DFT results

Within r2SCAN+rVV10, the (3-2-12) Cs2SrCdI6 surface (No. 146) is found to have a surface energy σ of 0.2 J m-2.
the (01-12) Fe3Pt4 surface (No. 146) was studied in DFT-r2SCAN, where its surface energy σ equals 1.9 J m-2.
the (331) L21 Co2CrSi surface was studied in DFT-r2SCAN, where its surface energy σ equals 2.7 J m-2.
The (102) surface of Sr-åkermanite (Sr2MgSi2O7) (No. 113) was studied in DFT-r2SCAN (remark: perhaps lowered by a distortion), where its surface energy σ equals 1.1 J m-2.
the (100) CsTaSeS2 surface (No. 36) was studied in r2SCAN+rVV10, where its surface energy σ equals 0.3 J m-2.
the (001) PBr5 surface (No. 129) was studied in r2SCAN+rVV10, where its surface energy σ equals 0.1 J m-2.
The (100) surface of NaLiLu2(NO3)8 (P1) was studied in DFT-r2SCAN, where its surface energy σ equals 0.1 J m-2.
Within DFT-r2SCAN, the (010) Fe3NbO6 surface (No. 9) is found to have a surface energy σ of 1.3 J m-2.
Within DFT-r2SCAN, the (110) WNiBe surface (No. 62) (without spin polarization) is found to have a surface energy σ of 3.6 J m-2.
Within DFT-r2SCAN, the (210) surface of Fe2RuPd (Fm-3m) is found to have a surface energy σ of 2.5 J m-2.
Within DFT-r2SCAN, the (10-10) surface of AcBiOF4 (P3m1) (remark: perhaps lowered by a distortion) is found to have a surface energy σ of 1.1 J m-2.
Within r2SCAN+rVV10, the (0001) surface of MoMnIr6 (P-6m2) is found to have a surface energy σ of 3.0 J m-2.
the (110) Co2Rh surface (No. 139) was studied in DFT-r2SCAN, where its surface energy σ equals 2.3 J m-2.
Within DFT-r2SCAN, the (110) Nb5MoBiSb surface (No. 25) is found to have a surface energy σ of 1.9 J m-2.
The (110) surface of CoF2 (Pbcn) was studied in r2SCAN+rVV10, where its surface energy σ equals 0.7 J m-2.
The (110) surface of FeRu (Pm-3m) was studied in DFT-r2SCAN, where its surface energy σ equals 2.6 J m-2.
Within r2SCAN+U, the (101) AgNi3Fe2O4(BO3)2 surface (No. 14) is found to have a surface energy σ of 1.1 J m-2.
the (120) NaSbO3 surface (No. 80) was studied in DFT-r2SCAN (remark: perhaps lowered by a distortion), where its surface energy σ equals 0.6 J m-2.
The (21-30) surface of FeMoCl6 (P-62m) was studied in r2SCAN+U+rVV10, where its surface energy σ equals 0.1 J m-2.
the (112) FeCo5Ga6 surface (No. 71) was studied in DFT-r2SCAN, where its surface energy σ equals 1.7 J m-2.
the (11-22) Si2O3F2 surface (No. 183) was studied in DFT-r2SCAN, where its surface energy σ equals 0.9 J m-2.
Within DFT-r2SCAN, the (001) MoC surface (No. 105) is found to have a surface energy σ of 3.3 J m-2.
Within DFT-r2SCAN, the (112) surface of AgHg6InSi4O4F24 (P1) (remark: may be polar) is found to have a surface energy σ of 0.6 J m-2.
the (001) Nb3O2Br2F9 surface (No. 2) was studied in r2SCAN+rVV10, where its surface energy σ equals 0.1 J m-2.
Within r2SCAN+U, the (10-17) Ni2FeSbO6 surface (No. 146) is found to have a surface energy σ of 1.4 J m-2.
the (201) Th2Se3 surface (No. 62) was studied in DFT-r2SCAN, where its surface energy σ equals 0.8 J m-2.
Within DFT-r2SCAN, the (211) V2CrFe3Si2 surface (No. 224) is found to have a surface energy σ of 2.7 J m-2.
the (114) Sc3Zr2Co4Pd6Al5 surface (No. 119) was studied in DFT-r2SCAN, where its surface energy σ equals 2.0 J m-2.
Within DFT-r2SCAN, the (101) surface of ZrRh2Pt (P4/mmm) is found to have a surface energy σ of 2.5 J m-2.
The (110) surface of HgIn2SnAs4 (I-42m) was studied in r2SCAN+rVV10, where its surface energy σ equals 0.6 J m-2.
Within r2SCAN+rVV10, the (001) Th3IrO4H4 surface (No. 123) is found to have a surface energy σ of 1.4 J m-2.
Within DFT-r2SCAN, the (01-12) Al3VO7 surface (No. 146) (remark: may be polar) is found to have a surface energy σ of 1.3 J m-2.